DFT results

Cu4Ag in P4/nmm, Co_{Cu} defect (site 3 of 4), 12.5% Co by DFT (r2SCAN) => N(E) within ~0.4 eV of E_F 0.369 states/eV per atom, spin polarization near the Fermi level -24.12 %, total magnetization of the cell 1.828 Bohr magnetons, largest atomic spin magnetic moment 2.003 Bohr magnetons
Ga3In3PSb5 in Cm, Hg_{In} defect (next to 1 P and 3 Sb), 1 in 9 by DFT (r2SCAN) => lattice parameter a 14.60 Å, unit-cell parameter b 4.360 Å, cell length c 12.55 Å, average distance from the dopant site to its 4 nearest neighbors 2.741 Å, change in cell volume per atom -0.380 %
PdMoTiZr(110) in F-43m, 6.8 Å film by DFT (PBEsol) => computed bandgap energy 0.00 eV
Zr3Hf2ScN6(010) in C2/m, 14.4 Å film by SOGGA => N(E) within ~0.2 eV of E_F 0.383 states/eV per atom
Hg2CdSe3(010) in Cc, 6.5 Å film by hybrid DFT (HSE06) (remark: doubtful: it includes the strain energy of another functional's geometry) => surface formation energy 0.26 J m-2
InCdAsS in R3m by DFT-LDA (remark: doubtful: it includes the strain energy of another functional's geometry) => formation energy -0.41 eV atom⁻¹
AlWO4 in P2_1/c by DFT (r2SCAN) => N(E) within ~0.4 eV of E_F 0.452 states/eV per atom
PtCo2Te6(10-10) in P-31m, 11.6 Å film by hybrid DFT (HSE06) (remark: doubtful: it includes the strain energy of another functional's geometry) => surface formation energy 0.85 J m-2
Sc4WRu5 in P4/mmm, (110) surface, 8.9 Å film by DFT (r2SCAN) => surface formation energy 2.19 J m-2
SnGa2Mn2, (0001)-cut slab, about 15 Å thick (on the ordered crystal's own axes), with Pb for the outermost Ga by DFT (PBEsol) => net magnetization 0.96 μB per atom
SnScO2(11-20) in R-3m, 4.8 Å film by hybrid DFT (HSE06) => computed bandgap energy 0.00 eV
AlCu2Ti in P6_3/mmc by EAM (force field) (remark: without LO-TO splitting) => highest-frequency Γ mode without LO–TO splitting 287 cm⁻¹